Within PBEsol, orthorhombic ordered Mg0.75Cd0.25O in #47 (uniaxial strain ∥ [100]: +0.75%) is found to have a ΔE vs. the undeformed cell of 0.437 meV atom⁻¹ and a σ_uniaxial (tensile > 0) of 1.783 GPa. Within LDA, ScSb3Se2Te4 in R3m (remark: doubtful: it includes the strain energy of another functional's geometry) is found to have a formation energy per atom of -0.45 eV per atom. Within HSE06, Ba2PdSe in R-3m is found to have a computed energy band gap of 1.18 eV. Within PBEsol0, ZnIn2ZrN4 in I-4 (on the lattice of ZnSc2ZrN4) is found to have a minimum optical phonon frequency ω_min at the Γ point (imaginary modes negative) of 135.8 cm-1. Within LDA, tetragonal intermetallic TiAgAu in #107 (same cell size and shape as TiPtAu) is found to have a net magnetization of 0.00 Bohr magnetons per atom. Within LDA, trigonal ZrPt2S5Se in #156 (remark: doubtful: the gap is so narrow that the bands may be inverted) is found to have an electron effective mass m* of 0.45 mₑ. Within PBEsol, cubic intermetallic MgTiRhTl in #216 is found to have an electron effective mass m* of 1.26 mₑ. Within B1WC, Be4SO7 in F-43m is found to have a computed energy band gap of 2.38 eV.